First-principles data

Calculations on a RuIrCuAl(110) slab (P4mm) (4.0 Å film) with vdW-DF3-opt1 (remark: doubtful: it includes the strain energy of another functional's geometry) yield an E_surf of 2.3 J m-2. Calculations on an In3Te(001) slab (Pnma) (6.5 Å film) with BEEF-vdW (remark: doubtful: it includes the strain energy of another functional's geometry) yield an E_surf of 0.2 J m-2. Calculations on a Heusler HfPd2Sn(110) slab (Fm-3m) (9.2 Å film) with DFT (r2SCAN) yield an E_surf of 1.4 J m-2. With DFT-PBEsol, we obtain for the (11-20) surface of Hf2CSb (P63/mmc) (8.4 Å film) an E_surf of 2.0 J m-2. Calculations on the (100) surface of CaAg2SnS4 (I-42m) (6.1 Å film) with optB88-vdW (remark: doubtful: it includes the strain energy of another functional's geometry) yield an E_surf of 0.8 J m-2. With DFT (LDA), we obtain for a Ti6CoCu5(010) slab (Cmm2) (12.9 Å film) (remark: doubtful: it includes the strain energy of another functional's geometry) an E_surf of 1.9 J m-2. Calculations on a marcasite-type ruthenium dinitride(001) slab (6.7 Å film) with DFT (LDA) (remark: doubtful: it includes the strain energy of another functional's geometry) yield an E_surf of 2.0 J m-2. Calculations on a Ti3MoAl2(11-20) slab (P-3m1) (8.9 Å film) with DFT-PBEsol yield an E_surf of 2.3 J m-2. With SevenNet-0 (machine-learned potential), we obtain for a Co6Ni3Cu(110) slab (Amm2) (7.6 Å film) an E_surf of 2.1 J m-2. Calculations on the (110) surface of Fe4Pt3Ni (P4/mmm) (9.4 Å film) with hybrid DFT (HSE06) (remark: doubtful: it includes the strain energy of another functional's geometry) yield an E_surf of 2.0 J m-2. With DFT (LDA), we obtain for a Sr2CrN3(001) slab (P-1) (18.1 Å film) (remark: doubtful: it includes the strain energy of another functional's geometry) an E_surf of 1.0 J m-2. Calculations on a LiMnIrO6(11-20) slab (P312) (7.5 Å film) with DFT-PBEsol yield an E_surf of 0.5 J m-2. Calculations on the (110) surface of Ni2MnIn (Fm-3m) (6.3 Å film) with CHGNet 0.3.0 (machine-learned potential) yield an E_surf of 0.9 J m-2. With DFT (LDA), we obtain for a BaSrAl2(110) slab (Cmcm) (4.4 Å film) an E_surf of 0.8 J m-2. With PET-OMAD-S (machine-learned potential), we obtain for a Ga2Al2P3As(11-20) slab (P3m1) (5.8 Å film) an E_surf of 0.8 J m-2. With DFT-PBEsol, we obtain for the (010) surface of Cs2PdS2 (Immm) (14.7 Å film) an E_surf of 0.4 J m-2. Calculations on a GeSb2Se2Te2(10-11) slab (R-3m) (10.6 Å film) with r2SCAN+rVV10 (remark: doubtful: it includes the strain energy of another functional's geometry) yield an E_surf of 0.3 J m-2. With hybrid DFT (HSE06), we obtain for the (100) surface of Pd2CuIn (I4/mmm) (6.1 Å film) (remark: doubtful: it includes the strain energy of another functional's geometry) an E_surf of 1.3 J m-2. With PET-OMat-S (machine-learned potential), we obtain for a Sb4Te3(11-20) slab (R-3m) (8.6 Å film) an E_surf of 0.3 J m-2. Calculations on the (11-20) surface of SrMnF6 (R-3m) (3.6 Å film) with hybrid DFT (HSE06) yield an E_surf of 0.2 J m-2. With HISS, we obtain for a CdHg2Te3(010) slab (Cc) (13.8 Å film) (remark: doubtful: it includes the strain energy of another functional's geometry) an E_surf of 0.2 J m-2. Calculations on the (100) surface of Zr3Fe (Cmcm) (4.9 Å film) with hybrid DFT (HSE06) (remark: doubtful: it includes the strain energy of another functional's geometry) yield an E_surf of 1.3 J m-2. With BLYP, we obtain for a MoGeO2(11-20) slab (R-3m) (8.4 Å film) (remark: doubtful: it includes the strain energy of another functional's geometry) an E_surf of 0.5 J m-2. Calculations on the (100) surface of Ir3RhAl4 (I4/mmm) (6.3 Å film) with PET-OMAD-S (machine-learned potential) yield an E_surf of 2.1 J m-2.